Computed values

ordered Zn0.5Cd0.5GeAs2 [P1]; vdW-DF-cx; calculated bandgap: 0.00 eV
tantalum tungsten vanadium sulfide (TaWV2S8) [Pmm2], substitutional antimony impurity at the vanadium site (site 1 of 2), substituted fraction x = 1/4; r2SCAN+rVV10 (remark: doubtful); cell spin magnetic moment: 3.162 μ_B
RuIrO4 [I41md], (110) surface, 8.9 Å film; DFT-r2SCAN; N(E) within ~0.2 eV of EF: 0.725 states/eV per atom
ordered Zr0.5Ti0.5Se2 [C2/m], free-standing 2D crystal, number of layers: 1; rev-vdW-DF2; cleaving energy: 0.37 J/m2
magnesium zinc nitride (Mg2ZnN2) [C2/m], neutral copper interstitial, 40-atom supercell, referenced to the pure elements; DFT-r2SCAN; defect formation energy: 2.09 eV
MoCoPt14 intermetallic [P4/mmm], neutral molybdenum-on-platinum antisite (site 5 of 5), 32-atom supercell, referenced to the pure elements; SevenNet-0 (machine-learned potential); defect formation energy: -1.22 eV
potassium cadmium zinc arsenide (KCd2Zn2As3) [R-3m], substitutional phosphorus impurity at the arsenic site (4-fold site), substituted fraction x = 1/12; r2SCAN+D3(BJ)-ATM; substitution energy: 0.03 eV
Fe5Co intermetallic [P-1]; DFT-PBEsol (remark: doubtful: it relaxed to a cell whose proportions differ from the given one's by over 8%); N(E) within ~0.4 eV of EF: 0.809 states/eV per atom; spin polarisation near the Fermi level: 15.62 %; GH: 99.55 GPa; Young's modulus E in the Hill approximation: 256.5 GPa; largest local spin magnetic moment μ_spin: 2.459 μ_B; Hill-averaged Poisson ratio: 0.288